Simulation summary

crystal & case & theory & remark & core-level Hf 4f7/2 binding-energy shift (relative to the substrate's own line) [eV] \\
\hline
HfO$_2$(001) (monoclinic, aminated, 3.8 bridging NH$_2$ + 3.8 bridging OH per nm²) & surface Hf atom (bonded to 5 O and N, and to O of the adsorbate; 1.2 Å below the adsorbate-free surface's top heavy atom) beside reacted CoCp(CO)2 (turned into C7H7CoNO2 (with NH2 from the slab, on Hf)), coverage 0.95 per nm² & PBEsol ΔSCF on r2SCAN+rVV10 geometries & its lab check passed, but had no case like this; the surface is metastable, as it has a lower form; other products may be lower; less sure, as electrons probably drifted into a level that the hole pulls down; less sure for a transition metal in a compound & -0.11 \\